Calculated properties

half-Heusler LiZnP(110) on cubic BP(110) | r2SCAN+rVV10 | W_sep 1.03 J/m² | shortest distance across the interface 2.00 Å | interface dipole -1.69 eV